Simulation summary

At the PBEsol + Kubo-Greenwood level, random substitution of aluminum by tungsten in AlRu (No. 221) (c = 6.1/100 per lattice site, or 12% relative to Al sites only, static ions, directional average) shows a ρ$_0$ of 32.6 μΩ·cm and a residual resistivity per unit defect concentration of 5.3 μΩ cm per % of sites.